Computed values

transition state for the gas-phase ligand-exchange reaction SiH$_{2}$I$_{2}$ + AlH$_{3}$ → SiH$_{3}$I + AlH$_{2}$I, reaction path with 2S+1 = 1 / ωB97X-D3(BJ) / Al-I distance (forming bond) 2.63 Å / Al-I Mayer bond order (forming bond) 0.62
the transition state of the gas-phase ligand exchange TiI4 + Al(C2H5)3 → Ti(C2H5)I3 + Al(C2H5)2I, singlet path, step 2 of 2 / ωB97X-D3(BJ) / Al-I distance (bond that the reaction forms) 2.53 Å / Al-I Mayer bond order (bond that the reaction forms) 0.90
an intermediate of the gas-phase ligand exchange CuI + AlCl3 → CuCl + AlCl2I, singlet, with both the old and the new bonds / ωB97X-D3(BJ) / Al-I distance (bond that the reaction forms) 2.64 Å / Al-I Mayer bond order (bond that the reaction forms) 0.68
gas-phase ligand-exchange reaction SiH$_{2}$I$_{2}$ + Al(CH$_{3}$)$_{3}$ → SiH$_{2}$ICH$_{3}$ + Al(CH$_{3}$)$_{2}$I / ωB97X-D3(BJ) / Al-I distance (new bond in the second product) 2.47 Å / Al-I Mayer bond order (new bond in the second product) 1.13 / Hirshfeld charge on the Al in the second product 0.53 e
gas-phase ligand-exchange reaction AlF$_{3}$ + AlI$_{3}$ → AlF$_{2}$I + AlFI$_{2}$ / ωB97X-D3(BJ) / Al-I distance (new bond in the first product) 2.41 Å / Al-I Mayer bond order (new bond in the first product) 1.28 / Hirshfeld charge on the Al in the first product 0.67 e / Al-F distance (new bond in the second product) 1.64 Å / Al-F Mayer bond order (new bond in the second product) 1.14 / Hirshfeld charge on the Al in the second product 0.50 e
exchange reaction RhCl3(g) + AlI3(g) → RhCl2I(g) + AlClI2(g) / ωB97X-D3(BJ) / Al-I distance (reacting bond in the second reactant) 2.43 Å / Al-I Mayer bond order (reacting bond in the second reactant) 1.29 / Hirshfeld charge on the Al in the second reactant 0.35 e
gas-phase ligand-exchange reaction AlF$_{3}$ + SiH$_{2}$I$_{2}$ → AlF$_{2}$I + SiH$_{2}$FI / ωB97X-D3(BJ) / Al-I distance (new bond in the first product) 2.41 Å / Al-I Mayer bond order (new bond in the first product) 1.28 / Hirshfeld charge on the Al in the first product 0.67 e / Si-F distance (new bond in the second product) 1.60 Å / Si-F Mayer bond order (new bond in the second product) 1.11 / Hirshfeld charge on the Si in the second product 0.39 e
the gas-phase ligand exchange AlH(CH3)2 + SiH2I2 → Al(CH3)2I + SiH3I / ωB97X-D3(BJ) / Al-I distance (new bond in the first product) 2.47 Å / Al-I Mayer bond order (new bond in the first product) 1.13 / Hirshfeld charge on the Al in the first product 0.53 e / Si-H distance (new bond in the second product) 1.48 Å / Si-H Mayer bond order (new bond in the second product) 0.95 / Hirshfeld charge on the Si in the second product 0.28 e
an intermediate of the gas-phase ligand exchange TaI5 + AlH(CH3)2 → TaHI4 + Al(CH3)2I, singlet, with both the old and the new bonds / ωB97X-D3(BJ) / Al-I distance (bond that the reaction forms) 2.61 Å / Al-I Mayer bond order (bond that the reaction forms) 0.60
homogeneous gas-phase protolytic reaction between Al(CH$_{3}$)$_{2}$Cl and HI producing Al(CH$_{3}$)ClI and CH$_{4}$ / ωB97X-D3(BJ) / Al-I distance (new bond in the first product) 2.44 Å / Al-I Mayer bond order (new bond in the first product) 1.22 / Hirshfeld charge on the Al in the first product 0.50 e / H-C distance (new bond in the second product) 1.10 Å / H-C Mayer bond order (new bond in the second product) 1.00
gaseous AlI, name: aluminium monoiodide / ωB97X-D3(BJ) / Al-I distance 2.508 Å